Ru2CuAl3 in No. 65 by r2SCAN -> rigidity modulus 109 GPa, Young's modulus 274 GPa, lateral contraction ratio ν 0.26, mass per unit volume 7.32 g/cc, incompressibility K 190 GPa, elastic anisotropy (universal index) 0.22
Sn3GeTe4 in No. 123 by r2SCAN+rVV10 -> rigidity modulus 34.1 GPa, Young's modulus 82.7 GPa, lateral contraction ratio ν 0.21, mass per unit volume 6.42 g/cc, incompressibility K 48.2 GPa, elastic anisotropy (universal index) 2.2
YPd3Au2 in No. 65 by r2SCAN -> rigidity modulus 50.3 GPa, Young's modulus 135 GPa, lateral contraction ratio ν 0.34, mass per unit volume 12.8 g/cc, incompressibility K 143 GPa, elastic anisotropy (universal index) 0.40
K3Cu(CN)4 in No. 161 by r2SCAN -> rigidity modulus 7.0 GPa, Young's modulus 18.6 GPa, lateral contraction ratio ν 0.33, mass per unit volume 2.07 g/cc, incompressibility K 18.0 GPa, elastic anisotropy (universal index) 0.33; vs expt.: density 2.03 g/cm³
LaInO3 in No. 11 by r2SCAN -> rigidity modulus 42.5 GPa, Young's modulus 110 GPa, lateral contraction ratio ν 0.30, mass per unit volume 6.14 g/cc, incompressibility K 71.5 GPa, elastic anisotropy (universal index) 1.8
La2CuS4 in No. 11 by r2SCAN -> rigidity modulus 38.1 GPa, Young's modulus 97.0 GPa, lateral contraction ratio ν 0.27, mass per unit volume 5.05 g/cc, incompressibility K 70.5 GPa, elastic anisotropy (universal index) 0.17
elpasolite Rb2NaFeF6 by r2SCAN+U -> rigidity modulus 28.4 GPa, Young's modulus 71.1 GPa, lateral contraction ratio ν 0.25, mass per unit volume 4.01 g/cc, incompressibility K 47.8 GPa, elastic anisotropy (universal index) 0.02
PdZrTe2 in No. 156 by r2SCAN+rVV10 -> rigidity modulus 15.3 GPa, Young's modulus 40.6 GPa, lateral contraction ratio ν 0.33, mass per unit volume 6.71 g/cc, incompressibility K 30.6 GPa, elastic anisotropy (universal index) 2.7
CaLa2C in No. 164 by r2SCAN -> rigidity modulus 10.8 GPa, Young's modulus 29.2 GPa, lateral contraction ratio ν 0.35, mass per unit volume 4.30 g/cc, incompressibility K 32.1 GPa, elastic anisotropy (universal index) 3.7
YTiPt6 in No. 123 by r2SCAN -> rigidity modulus 91.3 GPa, Young's modulus 240 GPa, lateral contraction ratio ν 0.31, mass per unit volume 16.8 g/cc, incompressibility K 216 GPa, elastic anisotropy (universal index) 0.35
Y3Ni2In3 in P-62m by r2SCAN -> rigidity modulus 32.9 GPa, Young's modulus 86.5 GPa, lateral contraction ratio ν 0.32, mass per unit volume 6.87 g/cc, incompressibility K 77.4 GPa, elastic anisotropy (universal index) 0.68
Nd2Zn5Pb in No. 63 by r2SCAN -> rigidity modulus 47.8 GPa, Young's modulus 118 GPa, lateral contraction ratio ν 0.23, mass per unit volume 8.16 g/cc, incompressibility K 74.1 GPa, elastic anisotropy (universal index) 0.24
LaOsSi3 in No. 107 by r2SCAN -> rigidity modulus 69.4 GPa, Young's modulus 175 GPa, lateral contraction ratio ν 0.26, mass per unit volume 7.48 g/cc, incompressibility K 123 GPa, elastic anisotropy (universal index) 0.02
Y4RhTe2Se in No. 10 by r2SCAN+rVV10 -> rigidity modulus 35.1 GPa, Young's modulus 89.7 GPa, lateral contraction ratio ν 0.28, mass per unit volume 6.18 g/cc, incompressibility K 67.5 GPa, elastic anisotropy (universal index) 0.72
Rb5AgO2S in P4/mmm by r2SCAN+rVV10 -> rigidity modulus 10.3 GPa, Young's modulus 27.3 GPa, lateral contraction ratio ν 0.33, mass per unit volume 3.57 g/cc, incompressibility K 25.6 GPa, elastic anisotropy (universal index) 1.7
Ce2PdS4 in No. 43 by r2SCAN -> rigidity modulus 35.2 GPa, Young's modulus 90.5 GPa, lateral contraction ratio ν 0.28, mass per unit volume 5.58 g/cc, incompressibility K 69.7 GPa, elastic anisotropy (universal index) 0.19
SrAgGaF6 in No. 163 by r2SCAN -> rigidity modulus 16.0 GPa, Young's modulus 43.1 GPa, lateral contraction ratio ν 0.35, mass per unit volume 4.81 g/cc, incompressibility K 33.7 GPa, elastic anisotropy (universal index) 1.9
DyWB4 in No. 55 by r2SCAN -> rigidity modulus 208 GPa, Young's modulus 481 GPa, lateral contraction ratio ν 0.15, mass per unit volume 10.2 g/cc, incompressibility K 232 GPa, elastic anisotropy (universal index) 0.04
Ba6Pt2AuN in No. 146 by r2SCAN -> rigidity modulus 10.4 GPa, Young's modulus 27.8 GPa, lateral contraction ratio ν 0.34, mass per unit volume 6.44 g/cc, incompressibility K 29.4 GPa, elastic anisotropy (universal index) 0.68
YHf2Fe9 in No. 166 by r2SCAN -> rigidity modulus 84.2 GPa, Young's modulus 212 GPa, lateral contraction ratio ν 0.26, mass per unit volume 9.08 g/cc, incompressibility K 147 GPa, elastic anisotropy (universal index) 0.09
WNi4Pt5 in P4/mmm by r2SCAN -> rigidity modulus 108 GPa, Young's modulus 282 GPa, lateral contraction ratio ν 0.31, mass per unit volume 17.1 g/cc, incompressibility K 242 GPa, elastic anisotropy (universal index) 0.44
SrPtZn2Al in Imm2 by r2SCAN -> rigidity modulus 26.7 GPa, Young's modulus 71.2 GPa, lateral contraction ratio ν 0.34, mass per unit volume 7.27 g/cc, incompressibility K 71.4 GPa, elastic anisotropy (universal index) 0.70
La2Au4ZnSi3 in No. 115 by r2SCAN -> rigidity modulus 47.4 GPa, Young's modulus 125 GPa, lateral contraction ratio ν 0.32, mass per unit volume 10.2 g/cc, incompressibility K 114 GPa, elastic anisotropy (universal index) 0.52
ScPd in No. 62 by r2SCAN -> rigidity modulus 32.7 GPa, Young's modulus 89.2 GPa, lateral contraction ratio ν 0.36, mass per unit volume 6.80 g/cc, incompressibility K 104 GPa, elastic anisotropy (universal index) 0.44